First-principles data

amorphous SiO2 with 4.1 OH per nm², RuO4 adsorbed on a full inhibitor layer of 1,3-dimethylimidazol-2-ylidene (bound by IMe + H* → C5H9N2*; 0.7 per nm²), 1.45 nm² cell by transition-state theory on optB88-vdW//r2SCAN+rVV10 (remark: not checked against measurements; one patch of a glass that a learned potential made; the slab has a lower form; with estimated vibrations) => Arrhenius desorption activation energy of the intact molecule at 250 °C 0.55 eV, common logarithm of k_des in s⁻¹ for the molecularly adsorbed species leaving intact at 150 °C 8.8, common logarithm of k_des in s⁻¹ for the molecularly adsorbed species leaving intact at 250 °C 10.1, common logarithm of k_des in s⁻¹ for the molecularly adsorbed species leaving intact at 350 °C 10.9
AlHCp adsorbed on Al/Rh-terminated RhAl(110) by r2SCAN+rVV10//rev-vdW-DF2 (remark: the same calculation in rev-vdW-DF2 missed its lab check; some starts fell apart, so it may be short-lived) => ΔEf (vs. Al(s), CH₄(g), H₂(g)) 4.21 eV